First-principles data

With LAK on r2SCAN geometries, we obtain for a hydroxyl's H at interstitial H (charge +1) in amorphous InGaZnO₄ quenched at 3 K/ps (remark: such values missed their lab check, which had only other elements; a learned potential made the glass; some sites include a lasting rearrangement of the glass) a ²H C_Q magnitude (mean of 33 sites) of 0.230 MHz, a ²H quadrupole coupling e²qQ/h (C_Q), smallest magnitude among 33 sites of 0.123 MHz, an upper end of the range of ²H C_Q magnitudes at 33 sites of 0.300 MHz, a 1σ width of the distribution of ²H quadrupolar coupling (C_Q) magnitudes over 33 sites of 0.045 MHz, a mean abs(C_Q) of ²H over 3 sites where the attached O is coordinated by 2 In of 0.246 MHz and an absolute ²H quadrupole coupling constant C_Q, averaged over the 5 sites where the attached O is coordinated by 2 In and 1 Zn of 0.271 MHz.